Calculated properties

wurtzite AlN with Zn on 8.33% of the cation sites and Ti on 8.33% of the cation sites, (0001) film at -1% biaxial strain, one quasi-random Al40Zn4Ti4N48 cell, uniform polarization reversal through the layered hexagonal structure by HSE06 on r2SCAN+rVV10 geometries => calculated band gap (at the transition state) 2.35 eV
lanthanum-doped o-HfO2 (Pbcn), dopant content 6.25% of cation sites, compensating oxygen-vacancy content 1.56% of oxygen sites, ε_xx = ε_yy = +2% referred to the polar phase's (111) plane, this phase's own lowest-energy orientation, one SQS realization, Hf30La2O63 by HSE06 on r2SCAN+rVV10 geometries (remark: not checked against measurements) => calculated band gap (counting any defect levels) 5.01 eV
(Na, B)-codoped w-ZnO with Na on 16.7% and B on 16.7% of cation sites, σ = 0, single SQS configuration, Zn32Na8B8O48 by HSE06 hybrid DFT (remark: this method missed its lab check) => calculated band gap (counting any defect levels) 2.46 eV
antiparallel bilayer of Bi2Se3 in AbCaB CbAcB stacking, stacking order: bottom → top, anions: uppercase by optB86b-vdW (remark: not checked against measurements) => calculated band gap 0.58 eV
polar orthorhombic (Pca21) Hf0.5Zr0.5O2 with Sr on 3.12% of the cation sites and compensating vacancies on 1.56% of the O sites, (111) film at 0% biaxial strain, one quasi-random Zr16Hf15SrO63 cell, uniform polarization reversal with oxygen crossing the cation planes, through Pbcm by HSE06 on r2SCAN+rVV10 geometries => calculated band gap (at the transition state) 4.99 eV
polar orthorhombic (Pca21) Hf0.5Zr0.5O2 with Sn on 6.25% of the cation sites, biaxially strained (0%) (001) film, single Hf15Zr15Sn2O64 SQS, coherent polarization reversal through the tetragonal structure by HSE06 on r2SCAN+rVV10 geometries => calculated band gap (at the transition state) 5.71 eV
a bilayer of SnSSe (Se-Sn-S from the bottom) on ZrS2 in AbC BcA stacking, sites lettered from the bottom, anions in capitals, strained to a common lattice by rev-vdW-DF2 (remark: not checked against measurements) => calculated band gap 0.49 eV
sphalerite-type GaN with Zn and Mo occupying 25% and 8.33% of the cation sublattice, respectively, σ = 0, single SQS configuration, Ga32Zn12Mo4N48 by DFT-LDA (remark: the same calculation in HSE06 missed its lab check) => calculated band gap (counting any defect levels) 0.39 eV
polar orthorhombic (Pca21) HfO2 with Si on 3.12% of the cation sites and Sn on 3.12% of the cation sites, stress-free, one quasi-random Hf30SiSnO64 cell, uniform polarization reversal through the tetragonal structure by HSE06 on r2SCAN+rVV10 geometries (remark: the tetragonal structure is distorted) => calculated band gap (at the transition state) 5.67 eV
neodymium-doped HfO2 in the polar Pca2_1 phase, Nd on 6.25% of cation sites with compensating V_O on 1.56% of O sites, (111) film, in-plane biaxial strain -2%, a single quasi-random Hf30Nd2O63 configuration by HSE06 on r2SCAN+rVV10 geometries (remark: not checked against measurements; 4f levels left out) => calculated band gap (counting any defect levels) 5.26 eV
layered hexagonal (held flat) GaN with Sr on 12.5% of the cation sites and Hf on 12.5% of the cation sites, stress-free, one quasi-random Ga36Sr6Hf6N48 cell by r2SCAN meta-GGA (remark: the same calculation in HSE06 missed its lab check) => calculated band gap (counting any defect levels) 1.26 eV
Al-Mo co-doped m-HfO2 (P21/c), 12.5 cat% Al and 6.25 cat% Mo, σ = 0, single SQS configuration, Hf26Al4Mo2O64 by HSE06 hybrid DFT (remark: not checked against measurements) => calculated band gap (counting any defect levels) 3.39 eV
AlN with dual cation substitution by Ca (8.33%) and Hf (8.33%) in the layered-hexagonal (h-BN-type) phase, layers held planar, wz (0001) in-plane lattice, ε_∥ = +2%, 1 SQS, Al40Ca4Hf4N48 by HSE06 on r2SCAN+rVV10 geometries (remark: this method missed its lab check) => calculated band gap (counting any defect levels) 2.94 eV
(In, Nb) co-doped SrTiO3 perovskite (1 In and 1 Nb on Ti sites per 8 f.u.), lowest in energy of the arrangements tried, cell shape and volume relaxed, space group P1 by HSE06 on r2SCAN+rVV10 geometries (remark: not checked against measurements) => calculated band gap 3.43 eV
tetragonal (P42/nmc) Hf0.5Zr0.5O2 with Ga on 3.12% of the cation sites and P on 3.12% of the cation sites, stress-free, one quasi-random Hf15Zr15GaPO64 cell by HSE06 hybrid DFT (remark: not checked against measurements; the tetragonal cell is distorted, and is tetragonal only on average) => calculated band gap (counting any defect levels) 5.93 eV
Mg-substituted SrZrO3 perovskite (1 Mg replacing Zr, 1 O vacancy, 8-f.u. cell), lowest in energy of the arrangements tried, cell shape and volume relaxed, space group P1 by DD-PBE0 on r2SCAN+rVV10 geometries (remark: not checked against measurements) => calculated band gap 5.02 eV
P42/nmc-phase ZrO2 whose cation sites are 3.12% Al and whose anion sites are 1.56% Cl, σ = 0, single SQS configuration, Zr31AlO63Cl by HSE06 on r2SCAN+rVV10 geometries (remark: not checked against measurements) => calculated band gap (counting any defect levels) 5.52 eV
GaN with dual cation substitution by Sr (8.33%) and Hf (8.33%) in the layered-hexagonal (h-BN-type) phase, layers held planar, σ = 0, single SQS configuration, Ga40Sr4Hf4N48 by HSE06 on r2SCAN+rVV10 geometries (remark: this method missed its lab check) => calculated band gap (counting any defect levels) 2.22 eV
Pbca-Hf0.5Zr0.5O2 (antipolar orthorhombic polymorph), ε_xx = ε_yy = +3% referred to the polar phase's (011) plane, this phase's own lowest-energy orientation, one SQS realization, Hf16Zr16O64 by r2SCAN+rVV10 (remark: not checked against measurements) => calculated band gap 4.36 eV
magnesium-doped Hf0.5Zr0.5O2 in the polar Pca2_1 phase, Mg on 3.12% of cation sites with compensating V_O on 1.56% of O sites, ε_xx = ε_yy = +1% referred to the polar phase's (001) plane, this phase's own lowest-energy orientation, one SQS realization, Zr16Hf15MgO63 by r2SCAN meta-GGA (remark: not checked against measurements) => calculated band gap (counting any defect levels) 4.18 eV
tetragonal (P42/nmc) Hf0.5Zr0.5O2 with uncompensated O vacancies on 3.12% of the O sites, ε_xx = ε_yy = +2% referred to the polar phase's (111) plane, this phase's own lowest-energy orientation, one SQS realization, Hf16Zr16O62 by DFT (PBEsol) (remark: not checked against measurements; the tetragonal cell is distorted, and is tetragonal only on average) => calculated band gap (counting any defect levels) 0.99 eV
polar o-Hf0.5Zr0.5O2 co-doped on the cation sublattice with Ca (6.25%) and Ta (12.5%), unstressed, one Hf13Zr13Ta4Ca2O64 SQS, uniform polarization inversion, polar → tetragonal → reversed polar by HSE06 on r2SCAN+rVV10 geometries (remark: the tetragonal structure is distorted) => calculated band gap (at the transition state) 5.31 eV
antipolar orthorhombic (Pbca) ZrO2 doped with 6.25 cat.% Ga, charge-compensated by oxygen vacancies on 1.56% of the O sites, ε_xx = ε_yy = +2% referred to the polar phase's (111) plane, this phase's own lowest-energy orientation, one SQS realization, Zr30Ga2O63 by DFT-LDA (remark: not checked against measurements) => calculated band gap (counting any defect levels) 3.64 eV
H-phase WTe2 monolayer supported on a polar CuInP2S6 monolayer, √3×√3 on 1×1 cells, rotated by 30°, the polar layer strained to fit, the polar layer's dipole towards H-WTe2, which lies on its side with the Cu by HSE06 on r2SCAN+rVV10 geometries (remark: not checked against measurements) => calculated band gap 1.42 eV